First-principles data

*CH3OH → *CH2OH + *H on C6H6*-precovered Mo(321), 1.2 C6H6* nm⁻², periodic surface cell of 1.67 square nanometres by optB88-vdW//rev-vdW-DF2 (remark: the same calculation in rev-vdW-DF2 missed its lab check on clean surfaces' barriers; any barrier to entering the layer is left out) -> Ea,app (from the gas-phase reactant) -0.29 eV
the reaction Ru(hfac)2(CO)2* → Ru(hfac)2(CO)* + CO* on Ru(0001) precovered with 5.0 H per nm², 1.59 nm² cell, hfac: hexafluoroacetylacetonate by rev-vdW-DF2 (remark: this method missed its lab check on clean surfaces' barriers; the search may have missed a lower arrangement of the layer; any barrier to entering the layer is left out) -> Ea,app (from the gas-phase reactant) -2.85 eV
reaction Rh(MeCp)(chd)* → Rh(MeCp)* + chd* on Rh(100), chd: 1,3-cyclohexadiene by optB88-vdW//rev-vdW-DF2 (remark: the same calculation in rev-vdW-DF2 missed its lab check; the path may rise further; only an estimate, as no saddle converged) -> Ea,app (from the gas-phase reactant) -1.17 eV
dissociation of adsorbed Ir(hfac)(CO)2 into adsorbed Ir(hfac)(CO) and adsorbed CO on Ir(111) carrying 11.2 preadsorbed Al atoms per nm², 1.61 nm² cell, hfac: hexafluoroacetylacetonate by r2SCAN+rVV10//rev-vdW-DF2 (remark: the same calculation in rev-vdW-DF2 missed its lab check on clean surfaces' barriers; the surface itself rearranges; the search may have missed a lower arrangement of the layer) -> Ea,app (from the gas-phase reactant) -5.54 eV